First-principles data

When Ag on Si's site in CoSi2 (Fm-3m) is calculated with r²SCAN, the Bader charge on Ag is -0.12 e, the μ(Ag) is 0.0 Bohr magnetons, the trace of the relaxation volume tensor is 7.7 Å^3, the minimum Ag-Co distance is 2.41 Å and the minimum Ag-Si distance is 2.71 Å.